r²SCAN+rVV10 predicts that the etch step (*O)SiF3 + H2O(g) → *OH + SiF3(OH)(g) (H2O breaking the last Si-O back bond; once the site has reacted with 2 HF) on (101) face of low cristobalite (SiO2) bearing 4.9 F atoms per nm² (A_cell = 1.63 nm²) (remark: charges from the smooth valence density) has an AIM atomic charge of the reacting Si at the TS geometry of 3.28 e and an AIM atomic charge of the reacting H at the TS geometry of 0.66 e.